Simulation summary

Calculations on NiRh4In5 in P4/mmm, no. 123 with r2SCAN meta-GGA yield a real part of the dielectric function at 633 nm of -0.81 and an imaginary part of the dielectric constant at a wavelength of 633 nm of 15. With r2SCAN meta-GGA, we obtain for SrMg3Al in P21/m an elastic stiffness C46 of -1.4 GPa. With r2SCAN meta-GGA, we obtain for HfRhP in P2_1/m, no. 11 a mean atoms-in-molecules (AIM) basin volume for Hf of 12.6 Å3, a mean atoms-in-molecules (AIM) basin volume for Rh of 16.2 Å3 and a mean atoms-in-molecules (AIM) basin volume for P of 16.1 Å3. Calculations on Y2ScIn2 in P4/mbm, no. 127 with r2SCAN meta-GGA yield an elastic stiffness C11 of 120 GPa, an elastic stiffness C12 of 32.8 GPa, an elastic stiffness C13 of 44.8 GPa, an elastic stiffness C33 of 90.5 GPa, an elastic stiffness C44 of 54.7 GPa and an elastic stiffness C66 of 57.7 GPa. Calculations on Cr3FeCo4 in I4/mmm with r2SCAN meta-GGA yield a crystal density of 7.92 g/cc. Calculations on Al2Te5 in C2/m, no. 12 with r2SCAN+rVV10 yield an in-plane conduction-band effective mass of 0.44 m0, an n-type DOS effective mass of 0.61 m0, an effective conduction band density of states (300 K) of 1.2e+19 cm⁻³, a ΔE to next CB of 0.34 eV, a hole eff. mass of 0.51 m0 and a mh* (∥ layers) of 0.41 m0. Calculations on Tl3YbS3 in P2_1/m, no. 11 with HSE06 hybrid DFT yield a calculated electronic band gap of 1.49 eV. With r2SCAN meta-GGA, we obtain for Ti4GeC2P in P-6m2, no. 187 (remark: metallic, and in good metals electrons carry most of the heat) an electronic part of the thermal conductivity at room temperature derived from the electrical resistivity via the W–F law of 34 W m-1 K-1, a ratio of bulk modulus to shear modulus of 1.43, a compressional wave velocity of 8.18 km s⁻¹, a S-wave velocity VS of 4.93 km s⁻¹, an average sound speed v_avg of 5.45 km s⁻¹, a Debye temperature θD of 690 K and a minimum lattice thermal conductivity of 1.8 W m-1 K-1. Calculations on Al2VO5 in Cmcm, no. 63 with r2SCAN+U yield a 3p-projected electron count per Al site in the occupied bands of 0.6, an aluminum 3p band centre (filled states only, valence band top at zero) of -5.32 eV, a 3d-projected electron count per V site in the occupied bands of 2.9, a vanadium 3d band centre (filled states only, valence band top at zero) of -3.77 eV, a 2p-projected electron count per O site in the occupied bands of 5.1 and an oxygen 2p band centre (filled states only, valence band top at zero) of -4.17 eV. Calculations on Cs3Au2 in Pnma, no. 62 with r2SCAN meta-GGA yield an average Bader charge of Cs of 0.67 e and an average Bader charge of Au of -1.00 e. With r2SCAN meta-GGA, we obtain for BaRhIrCu in R3m, no. 160 an average Bader charge of Ba of 1.30 e, an average Bader charge of Rh of -0.47 e, an average Bader charge of Ir of -0.76 e and an average Bader charge of Cu of -0.08 e. Calculations on Cs2Se2Cl in C2/m, no. 12 with r2SCAN+rVV10 yield an absorptive part of the interband relative permittivity at 0.5 eV of 8.7, an absorptive part of the interband relative permittivity at 0.75 eV of 7.3, an absorptive part of the interband relative permittivity at 1 eV of 11, an absorptive part of the interband relative permittivity at 1.25 eV of 6.4, an absorptive part of the interband relative permittivity at 1.5 eV of 4.7 and an absorptive part of the interband relative permittivity at 2 eV of 2.3. Calculations on BaSrAgGe3 in Fmmm, no. 69 with r2SCAN meta-GGA yield a barium 5d density of states at the Fermi energy per eV per barium atom of 0.35, a strontium 4d density of states at the Fermi energy per eV per strontium atom of 0.14, a silver 4d density of states at the Fermi energy per eV per silver atom of 0.017, a germanium 4s density of states at the Fermi energy per eV per germanium atom of 0.013 and a germanium 4p density of states at the Fermi energy per eV per germanium atom of 0.15. With r2SCAN meta-GGA, we obtain for Zr4RuIr3 in I4/mmm a volume per atom of 17.8 Å³ per atom. Calculations on Sr2MgZn3Al4 in P-4m2, no. 115 with r2SCAN meta-GGA yield an elastic stiffness C11 of 95.3 GPa, an elastic stiffness C12 of 20.2 GPa, an elastic stiffness C13 of 43.5 GPa, an elastic stiffness C33 of 82.8 GPa, an elastic stiffness C44 of 44.1 GPa and an elastic stiffness C66 of 36.0 GPa. With r2SCAN shifted to the HSE06 gap, we obtain for K2Cu(SeO4)2 in P-1, no. 2 a refractive index at 589 nm at 27° to the c axis of 1.54, a refractive index n at 25° from [010] (λ = 589 nm) of 1.62 and a RI at 589 nm (vibration direction 36° from a) of 1.63.